Simulation summary

PBEsol on HSE06 geometries gives O on N's site next to interstitial H in Si2N2O (Cmc21) (charge +1, spin 1/2, about C1 symmetry, nucleus: H with 2 O at 2.34 to 2.42 Å and 2 N at 2.52 to 2.53 Å, part of the defect and with the most spin) (remark: this charge is never the stable one) an isotropic ¹H HFCC a_iso of 1315 MHz, a ¹H dipolar hyperfine coupling T (A∥ = a_iso + 2T) of 1.08 MHz and an atomic spin population (Voronoi partitioning) of 0.819 electrons.
DD-PBE0 on HSE06 geometries gives interstitial H in 3C-SiC (F-43m) (3C polytype, charge 0, spin 1/2, about Cs symmetry, nucleus: H with 1 C at 1.08 Å and 1 Si at 1.66 Å, part of the defect, 1.66 Å from the atom with the most spin) (remark: this charge is never the stable one; the cell is far too small for this state) an isotropic ¹H HFCC a_iso of -4.68 MHz, a ¹H dipolar hyperfine coupling T (A∥ = a_iso + 2T) of 3.98 MHz and an atomic spin population (Voronoi partitioning) of 0.016 electrons.
PBEsol on HSE06 geometries predicts that a defect pair of an interstitial H atom and an interstitial O atom in Si-I (charge 0, spin 1/2, about Cs symmetry, nucleus: H with 2 Si at 1.56 to 1.72 Å, part of the defect, 1.72 Å from the atom with the most spin) (remark: this charge is never the stable one; probably depends on the cell's size) has an isotropic ¹H HFCC a_iso of -9.63 MHz, a ¹H dipolar hyperfine coupling T (A∥ = a_iso + 2T) of 5.78 MHz and an atomic spin population (Voronoi partitioning) of 0.048 electrons.
DD-PBE0 on HSE06 geometries predicts that Ti on Hf's site next to interstitial H in monoclinic HfO2 (P21/c) (charge 0, spin 1/2, about C1 symmetry, nucleus: H with 1 O at 0.99 Å and 1 Ti at 2.20 Å, part of the defect, 2.2 Å from the atom with the most spin) has an isotropic ¹H HFCC a_iso of 5.37 MHz, a ¹H dipolar hyperfine coupling T (A∥ = a_iso + 2T) of 7.46 MHz and an atomic spin population (Voronoi partitioning) of 0.013 electrons.
HSE06 predicts that a defect pair of Mg incorporated on the Si sublattice and an interstitial H atom in α-quartz SiO2 (charge 0, spin 1/2, about C1 symmetry, nucleus: H with 1 O at 0.97 Å, part of the defect, 2.61 Å from the atom with the most spin) has an isotropic ¹H HFCC a_iso of 0.06 MHz, a ¹H dipolar hyperfine coupling T (A∥ = a_iso + 2T) of 2.19 MHz and an atomic spin population (Voronoi partitioning) of -0.001 electrons.
HSE06 gives a vacancy of N next to interstitial H in wurtzite AlN (P63mc) (charge -1, spin 1/2, about C1 symmetry, nucleus: H with 2 Al at 1.64 to 1.65 Å, part of the defect, 3.28 Å from the atom with the most spin) an isotropic ¹H HFCC a_iso of -3.31 MHz, a ¹H dipolar hyperfine coupling T (A∥ = a_iso + 2T) of -2.94 MHz, an atomic spin population (Voronoi partitioning) of 0.036 electrons and a l = 0 projected spin population in the atom's PAW sphere of -0.001 electrons.
DD-PBE0 on HSE06 geometries gives a defect pair of C incorporated on the O sublattice and an interstitial H atom in corundum (Al2O3) (charge 0, spin 1/2, about C1 symmetry, nucleus: H with 1 C at 1.09 Å and 1 Al at 1.86 Å, part of the defect, 1.09 Å from the atom with the most spin) an isotropic ¹H HFCC a_iso of -24.0 MHz, a ¹H dipolar hyperfine coupling T (A∥ = a_iso + 2T) of -17.9 MHz and an atomic spin population (Voronoi partitioning) of 0.066 electrons.
PBEsol on HSE06 geometries gives a defect pair of C incorporated on the O sublattice and an interstitial H atom in baddeleyite (ZrO2) (charge 0, spin 1/2, on the O site with 3 Zr at a mean 2.09 Å, about C1 symmetry, nucleus: H with 1 C at 1.10 Å and 1 Zr at 2.25 Å, part of the defect, 1.1 Å from the atom with the most spin) (remark: this charge is never the stable one) an isotropic ¹H HFCC a_iso of -29.7 MHz, a ¹H dipolar hyperfine coupling T (A∥ = a_iso + 2T) of -14.5 MHz and an atomic spin population (Voronoi partitioning) of 0.060 electrons.
DD-PBE0 on HSE06 geometries gives a defect pair of P incorporated on the Si sublattice and an interstitial H atom in beta-Si3N4 (charge -1, spin 1/2, about C1 symmetry, nucleus: H with 1 N at 1.02 Å, part of the defect, 2.65 Å from the atom with the most spin) (remark: this charge is never the stable one) an isotropic ¹H HFCC a_iso of -0.05 MHz, a ¹H dipolar hyperfine coupling T (A∥ = a_iso + 2T) of 2.21 MHz and an atomic spin population (Voronoi partitioning) of 0.002 electrons.
HSE06 gives a defect pair of an interstitial H atom and an O self-interstitial in ordered Hf0.5Zr0.5O2 (Pc) (polar orthorhombic phase, Hf and Zr in alternate (001) planes, charge 0, spin 1/2, about C1 symmetry, nucleus: H with 1 O at 0.99 Å and 1 Zr at 2.27 Å, part of the defect, 3.2 Å from the atom with the most spin) (remark: this charge is never the stable one) an isotropic ¹H HFCC a_iso of 3.62 MHz, a ¹H dipolar hyperfine coupling T (A∥ = a_iso + 2T) of 2.25 MHz, an atomic spin population (Voronoi partitioning) of 0.002 electrons and a l = 0 projected spin population in the atom's PAW sphere of 0.001 electrons.
PBEsol on HSE06 geometries predicts that a defect pair of an interstitial F atom and an interstitial H atom in InGaZnO4 (P2/m) (Ga and Zn ordered in rows, charge +1, spin 1/2, about C1 symmetry, nucleus: H with 1 O at 0.97 Å, part of the defect, 5.74 Å from the atom with the most spin) (remark: a lower, rearranged state exists) has an isotropic ¹H HFCC a_iso of -0.24 MHz, a ¹H dipolar hyperfine coupling T (A∥ = a_iso + 2T) of 0.82 MHz and an atomic spin population (Voronoi partitioning) of 0.000 electrons.